formula; case; functional; largest F-Te-O angle [degrees]
gaseous TeOF3⁻; singlet, anion of: trifluorooxotellurium; ωB97X-D3(BJ); 103